According to RPBE ΔSCF on r2SCAN+rVV10 geometries, a surface Pt atom (bonded to 9 Pt, and to O of the adsorbate; 0.1 Å above the adsorbate-free surface's top heavy atom) beside intact adsorbed MoO2Cl2 on bare Pt(111) (coverage 0.94 per nm²) (remark: its lab check passed, but had no case like this; partly dissociated, with a bond stretched by over 18%) has a binding energy of the Pt 4f7/2 photoemission line (zero at the Fermi level, calibrated using one measured line) of 71.18 eV and a Pt 4f7/2 core-level shift with respect to the substrate line of 0.12 eV.
According to HISS, H-decorated O vacancy near the interface of amorphous ZrO2 on amorphous Al2O3 (in the amorphous Al2O3, 5.2 Å away from interface 1) (remark: one site in one model; includes a wider rearrangement of the stack; its depth differs with its charge; not checked against measurements) has a binding energy with respect to atomic H (positive = exothermic binding) at EF = EC of amorphous ZrO2 of 3.34 eV.
According to rev-vdW-DF2, the reaction Ni(tmeda)Cl* + Al(CH3)2Cl2* → Ni(tmeda)(CH3)Cl* + Al(CH3)Cl2* on Al-terminated NiAl(100) (tmeda: tetramethylethylenediamine) (remark: this method puts whole depositions too far uphill; a bond is so stretched that an adsorbate may be little more than its pieces) has a reaction energy E_rxn, non-interacting separate adsorbates of 0.35 eV.
According to HSE06 on r2SCAN+rVV10 geometries, AlN with 8.33% cation-site Y doping in the layered-hexagonal (h-BN-type) phase, layers held planar (lattice-matched in plane to wurtzite (0001), biaxially strained by -2%, one SQS supercell (Al44Y4N48)) (remark: not checked against measurements) has a top of the valence band relative to that in the wurtzite film after aligning at the anion sites of 1.13 eV and an anion-aligned CBM shift from the wurtzite film of -0.01 eV.
At the HSE level, the Lu_Hf–Sc_Hf complex in baddeleyite-type HfO2 (charge -1, spin 1/2, about C1 symmetry, nucleus: O with 1 Sc at 2.10 Å, 1 Hf at 2.20 Å and 1 Lu at 2.24 Å, with the most spin) (remark: this charge is never the stable one) shows an a_iso(¹⁷O) of -42.7 MHz, an A_dip(¹⁷O) (A∥ = A_iso + 2A_dip) of -124 MHz, a ¹⁷O CQ of -15.1 MHz, an asymmetry parameter η of 0.04, an atomic spin population (Voronoi partitioning) of 0.846 electrons and a s contribution to the site's PAW-sphere spin magnetisation of 0.011 electrons.
According to harmonic transition-state theory on RPBE//rev-vdW-DF2, the reaction Ni(iPr-dad)2* → Ni(iPr-dad)* + iPr-dad* on Ni/Si-terminated NiSi(111) precovered with 0.6 iPr-dad per nm² (1.54 nm² cell, iPr-dad: 1,4-diisopropyl-1,4-diazabutadiene) (remark: the layer rearranges into a higher form than its reference, and a lower one may exist; any barrier to entering the layer is left out; DFT didn't follow the whole path; may be too fast, as any rise to the separated fragments isn't counted) has a log10(reaction probability per collision from the gas) at 300 °C, site blocking by the layer ignored of -32.1.
At the HSE06 on r2SCAN geometries level, the Al recoil in aluminum oxide Al2O3 (structure: corundum, PKA coordination: 6 O, cell: 190 atoms, temperature: 0 K, recoil angle to [000-1]: ~3°, angle from head-on to a bonded neighbor: 61°, impact parameter: 0.2 Å (Al atom 3.8 Å ahead), recoil energy: 15.7 eV, one trajectory) (remark: not checked against measurements) shows a maximum potential energy along the trajectory relative to the perfect crystal of 10.61 eV.
According to r2SCAN-D4/SMD//B3LYP-D4, the aqueous reaction with reactants H2O2 and GeF(OH)2(GeH3) and products H2O and GeF(OH)2(OGeH3) (un-ionized molecules at 1 M in pure water, without explicit solvation) (remark: checked against only a few measurements) has a G(products) − G(reactants) at 25 °C of -348.1 kJ mol⁻¹.
According to TASK on r2SCAN geometries, Zn2SnO4 (P4122) with Ti on 25% of the Sn sites (3.1×10²¹ cm⁻³) (periodic array of neutral dopants, at the undoped r2SCAN lattice, no spin-orbit coupling) (remark: not checked against measurements) has a host-band free-carrier count per dopant of 0.00.
According to r²SCAN, Co on In's site in bixbyite In2O3 (Ia-3) (on the In site with 6 O neighbours at a mean 2.18 Å, net spin 3 μB at charge +1 and 4 μB at charge 0, in a metastable form at charge +1) (remark: a lower electronic state was found; the spin is unsure; such values missed their lab check) has a relaxation energy in charge state +1, from the equilibrium geometry of charge state 0 of 0.71 eV, a Huang–Rhys S of the final charge state +1 after a vertical transition at the geometry of charge state 0 of 17, an effective vibrational energy ħΩ of the charge +1 state along the +1/0 configuration coordinate of 35 meV, a relaxation energy in charge state 0, from the equilibrium geometry of charge state +1 of 0.97 eV, a Huang–Rhys S of the final charge state 0 after a vertical transition at the geometry of charge state +1 of 32 and an effective vibrational energy ħΩ of the charge 0 state along the +1/0 configuration coordinate of 26 meV.
According to ωB97M-V/C-PCM//B3LYP-D4, aqueous-phase scission of the silicon–germanium bond in Si(OH)2F-GeH3 (a molecular model for SiGe) by the OH⁻ ion (3 additional explicit water molecules, 1 M etchant, associative mechanism) (remark: this method missed its lab check) has a G_rel of the reactant complex (RC) at 25 °C, with the infinitely separated reactants set to zero of -28.6 kJ mol⁻¹, a Gibbs free energy of the first transition state (Si-O bond formation) relative to the separated reactants at 25 °C of 14.5 kJ mol⁻¹, a Gibbs free energy at 25 °C of adduct intermediate Int1 referenced to the infinitely separated reactants of -29.9 kJ mol⁻¹, a Gibbs free energy change ΔG on going from the separated reactants to the second TS (Si–Ge scission) at 25 °C of -27.6 kJ mol⁻¹, a G(INT2) − G(separated reactants) at 25 °C (bond broken, new group on the center) of -59.4 kJ mol⁻¹ and a Gibbs free energy of TS3 (H transfer) relative to the separated reactants at 25 °C of -42.9 kJ mol⁻¹.
According to CCSD(T)//ωB97X-D3(BJ), the homogeneous gas reaction CoCl2 + SiCl3 → CoCl + SiCl4 (abstraction route) (remark: the same calculation in ωB97M-V missed its lab check on activation energies; the saddle lies below the separated products; its basis overbinds saddles with such heavy atoms, so the barrier is probably too low) has a transition-state enthalpy relative to the separated reactants at 298 K for the triplet pathway of -119.8 kJ mol⁻¹.
At the ωB97X-D3(BJ) level, the product complex of the gas-phase ligand exchange RuH(O)F3 + BH3 → RuH2(O)F2 + BH2F (singlet) shows a B-F internuclear distance for the bond formed in going from reactants to products of 1.48 Å and a B-F MBO (bond formed on reaction) of 0.70.
According to PBEsol on HSE06 geometries, interstitial Ir in α-quartz SiO2 (P3221) (charge 0, spin 1/2, about C1 symmetry, nucleus: Si with 4 O at 1.61 to 1.63 Å, 2.67 Å from the atom with the most spin) has an atomic spin population (Voronoi partitioning) of 0.001 electrons.
According to r²SCAN, the Be_Al–Si_Al complex in wurtzite AlN (charge 0, C1 symmetry, atom: the defect's Si, with 4 N as neighbours) has a largest eigenvalue of the on-site force-constant matrix (all other atoms held fixed) of 34.2 eV/Å², a self-force constant along the middle principal axis with the rest of the lattice frozen of 30.0 eV/Å² and a minimum principal value of the onsite force-constant tensor Φii (all other atoms clamped) of 28.5 eV/Å².
According to HSE06-D3(BJ)//r2SCAN+rVV10, the reaction Ni(NH3)* + 2 F* → Ni vacancy + NiF2(NH3)(g) at a top Ni atom (originally bonded to 5 F) on NiF2(110) surface (1.20 nm² supercell) (remark: not checked against measurements) has an energy cost of releasing the etch product from the surface into the gas phase of 5.60 eV.
According to a mean-field microkinetic model on rev-vdW-DF2 (worse than guessing on published processes), thermal ALD of Mo5Si3 on Si-terminated Mo5Si3(110) using MoF6 and then SiH4 (doses: 10 Pa for 2 s then 100 Pa for 10 s, with 5 s purges) (remark: this model missed its lab check; some by-products' volatility is assumed; saturation is unsure, as dense layers rebuild the surface; self-limited growth, off the film's composition) has a net Mo growth per cycle at 200 °C of 0.23 atoms/nm² and a net Si growth per cycle at 200 °C of 0.47 atoms/nm².
At the binary-encounter-Bethe (BEB) theory on G0W0 levels//ωB97X-D3(BJ) level, gaseous MoH2F4 (name: tetrafluorodihydridomolybdenum) (remark: not checked against measurements) shows a total cross section for ionization by electron impact at 15 eV of 0.181 Å², a total cross section for ionization by electron impact at 20 eV of 1.77 Å², a total cross section for ionization by electron impact at 30 eV of 4.87 Å², a total cross section for ionization by electron impact at 50 eV of 7.98 Å², a total cross section for ionization by electron impact at 70 eV of 9.29 Å² and a total cross section for ionization by electron impact at 100 eV of 9.85 Å².
According to r²SCAN, an O atom (bonded to 1 Ga and 2 Zn; 3.45 Å from the defect) at an O vacancy (charge 0; the missing O was bonded to 2 Ga and 1 Zn; nearest metals Ga at 1.5 Å, Ga at 1.6 Å, Zn at 2.4 Å, Zn at 3.1 Å and Ga at 3.2 Å) in amorphous Ga-Zn mixed oxide with a molar Ga-to-Zn ratio of 2:1 (remark: not checked against measurements; a learned potential made the glass; with the core hole its sign may differ) has an initial-state oxygen 1s core-electron binding energy minus its mean value in the film without defects of -0.22 eV and an initial-state O 1s core-level binding energy shift relative to the same atom in the defect-free structure of 0.29 eV.
At the r²SCAN level, heavily Re-doped In2O3 (Ia-3) with 3.12% substitution on the In sublattice (9.5×10²⁰ cm⁻³) (dopants: neutral and periodic, site neighbors: 6 O, lattice: undoped r2SCAN, site symmetry: -3, SOC: off) (remark: not checked against measurements) shows a computed mean position of the majority-spin Re d level in the band gap with respect to the valence band top of 1.41 eV, a computed minimum energy of the spin-majority Re d level in the band gap, measured from the valence band maximum of 1.25 eV, a computed upper edge of the majority-spin Re d in-gap level relative to the VBM of 1.48 eV, an occupation of the in-gap Re d level in the majority-spin channel of 100 % and a Re-projected weight of the spin-majority Re d gap state of 65 %.
At the r²SCAN level, a free-standing (101) nanofilm (thickness 1.12 nm) of CuAl2 intermetallic (#140) (18-atomic-layer slab, both surfaces Al-terminated, unrelaxed spacing of 0.34 Å to the subsurface Cu layer, ordered O adlayer (4.3 atoms/nm²) on the top surface, T = 300 K, transport along [010]) (remark: not checked against measurements) shows a G_ball/W of 7.54 G₀/nm, a G_ballistic/A of 0.520 ×10¹⁵ S/m², a ballistic conductance per unit area normalised by its bulk value of 0.560 and a conductivity normalised by its bulk value at the same constant τ of 0.298.
According to HSE, oxygen vacancy near the a-ZrO2/a-SiO2 interface (in the amorphous ZrO2, 0.3 Å away from interface 1) (remark: one site in one model; shallow levels aren't counted; a lower structure may be missing) has a stable charge state at the a-ZrO2 VBM of 2 e and a stable charge state with the Fermi level at the conduction band minimum of a-ZrO2 of 0.00 e.
According to HSE, C on Ge's site next to N on Ge's site in diamond-cubic Ge (Fd-3m) (net spin 1 μB at charge -2 and 0 μB at charge -3) (remark: it has rearranged away from the named sites; one charge is never the lowest (negative U); depends on the cell's size; such values missed their lab check) has a relaxation energy in charge state -2, from the equilibrium geometry of charge state -3 of 0.09 eV, a Huang–Rhys S of the final charge state -2 after a vertical transition at the geometry of charge state -3 of 8.3, an effective vibrational energy ħΩ of the charge -2 state along the -2/-3 configuration coordinate of 11 meV, a relaxation energy in charge state -3, from the equilibrium geometry of charge state -2 of 0.12 eV, a Huang–Rhys S of the final charge state -3 after a vertical transition at the geometry of charge state -2 of 10 and an effective vibrational energy ħΩ of the charge -3 state along the -2/-3 configuration coordinate of 11 meV.
At the HSE level, an O atom (bonded to 1 Si at 1.61 Å and 1 Hf at 2.00 Å with an angle of 130°; 4.9 Å from the defect's centre; 0.8 Å into the amorphous SiO2 from the interface) at an O vacancy with added 2 H (charge +2; 0.1 Å into the monoclinic HfO2 from the interface) in a stack of interface model of monoclinic HfO2(001) on a-SiO2 (remark: one small model of the interface) shows a ground-state IAO charge of O of -0.84 e.
According to r²SCAN, the point defect Au_i in tantalum nitride TaN (#189) (remark: not checked against measurements; may not be converged with the cell's size; it pushes an atom of N off its site) has a dissolution energy of Au, referenced to bulk Au of 9.71 eV.
According to RPBE ΔSCF on r2SCAN+rVV10 geometries, a C atom (bonded to O and 2 C, and to Ru of the surface; one of 2 alike) of intact adsorbed acetylacetone (enol) on pristine ruthenium (0001) substrate (surface coverage 0.99 nm⁻²) (remark: not checked against measurements) has a core-level C 1s binding-energy shift (relative to C bonded to O and 2 C in gaseous Hacac, C-O 1.25 Å, C-C 1.43 to 1.50 Å, after adding the adsorbate-free surface's work function) of -1.82 eV.
At the r²SCAN level, the Si_Ga–V_Ga complex in zincblende GaP (#216) (charge -2, Cs symmetry, local vibrational mode: the highest of 4, mainly a stretch of P-Si) shows a harmonic vibrational frequency shift on substituting ³⁰Si for the defect's ²⁸Si of -9.4 1/cm.
At the HSE level, the point defect V_Sc in cubic Sc2O3 (at the Sc site with 6 O neighbors (average distance 2.12 Å), spin moment 1 μB in the -2 charge state and 0 μB in the -3 charge state) (remark: one charge is never the lowest (negative U); such values missed their lab check) shows a FWHM at 0 K of the luminescence from electron capture by a centre of charge -2 of 0.65 eV.
At the HSE06-D3(BJ)//r2SCAN+rVV10 level, the etch step I2(g) → I (held as an anion, near the surface but with no covalent bond to it) + I (on a further Si), with the surface's Si-Si parted, and Si-H formed (the first reaction of I2 near the Si-Si back bond of (*Si)SiI3; once the site has reacted with 2 HI) on Si(100)-(2×1), with one H on each dimer atom (1.18 nm² cell) (remark: its k-points omit Γ, so the gap may be too wide; the saddle covers only part of the step) shows a computed E_gap (thin slab, incl. surface states, TS) of 1.67 eV.
According to HSE06 on r2SCAN+rVV10 geometries, rock-salt MgO with 4 Al for Mg and 2 Mg vacancies per 16 formula units (lowest-energy configuration in the search, zero-stress geometry, symmetry C2/m) (remark: not checked against measurements) has a computed VBM–CBM gap of 6.85 eV.
At the DD-PBE0 on HSE06 geometries level, the N_O–Sr_Zr complex in monoclinic ZrO2 (+2 charge state, spin-1/2, at the O site with 3 Zr neighbors at an average distance of 2.09 Å, near-C1 symmetry) shows a total spin population on the N atoms of 0.64 electrons, a total spin population on the O atoms of 0.35 electrons, a total spin population on the Sr atoms of 0.00 electrons and a total spin population on the Zr atoms of 0.01 electrons.
At the RPBE level, diffusion of Si along the coincidence interface between Ir(111) and Ti-terminated TiN(111) (16:13 lattice match, 13.9° rotation, strains of 0.8% and 0.8% in TiN) (remark: the same calculation in r2SCAN missed its lab check; an idealized interface; metastable, as the host can rebuild around the defect) shows a Q = E_f + Em along [-101] (E_f = 0 if no defect must form) of 2.81 eV, a Q = E_f + Em along [1-21] (E_f = 0 if no defect must form) of 2.81 eV, an activation energy in the easiest direction minus the bulk value of -0.18 eV and an activation enthalpy of s·δ·Dgb relative to volume diffusion, lowest-energy direction of -0.27 eV.